Simulation summary

Sr$_{6}$AsN (space group C2/m), ε_[100] = -3%, uniaxial
functional: HISS
density of states within about 0.2 eV of the Fermi energy: 0.639 states/eV per atom
E(ε) − E(0): 3.705 meV atom⁻¹
uniaxial stress (tension positive): -0.874 GPa